Simulation summary

Formula & Space group & Method & Result \\
\hline
palmierite-type Sr3V2O8 & - & vdW-DF2 & formation energy per atom -3.30 eV per atom \\
MnVCo6Al4 & I4/mmm & PBEsol+DMFT & largest persistent d-electron local moment in the paramagnet 3.325 μB; max. d-shell μ_inst 3.534 μB \\
BaMg2AgAu & I4mm, #107 & vdW-DF & formation energy per atom -0.52 eV per atom \\
ordered Ti0.5Zr0.5Zn & P4/mmm, #123 & r2SCAN & density ρ 6.694 g/cm3; ⟨dNN⟩ 2.747 angstrom; lattice parameter a 3.214 angstrom; unit cell dimension c 6.482 angstrom; average nearest-neighbor distance at the 8-coordinate Ti site 2.701 angstrom \\